Simulation summary

With r2SCAN ΔSCF on r2SCAN+rVV10 geometries, we obtain for a surface Mo atom (bonded to 10 Mo, and to C and O of the adsorbate; 0.1 Å above the adsorbate-free surface's top heavy atom; one of 2 alike) beside intact adsorbed CO on bare Mo(110) slab (coverage 0.89 per nm²) a Mo 3d5/2 BE (vs. EF, one-point calibration to experiment) of 227.82 eV, a ΔBE(Mo 3d5/2) vs. the substrate peak of -0.08 eV, an initial-state Mo 3d5/2 chemical shift referenced to the substrate signal of 0.04 eV and a Mo 3d5/2 final-state shift vs. the substrate line of -0.12 eV.